Simulation summary

With rev-vdW-DF2, we obtain for the band of the symmetric C-H stretch of CH2 bonded to C and Mo (one mode per cell) at the reacting site after the step O-MoCl4* + BEt3 → O-MoEtCl3* + BEt2Cl (earlier: MoCl5 binds at O-H and loses Cl as HCl) on α-cristobalite SiO2(101) slab bearing 4.9 single silanols (≡Si-OH) per square nanometer of surface (1.6 nm² supercell) (remark: such values missed their lab check in r2SCAN+rVV10; the product may have lower forms) an ω_harm of 3000 cm⁻¹.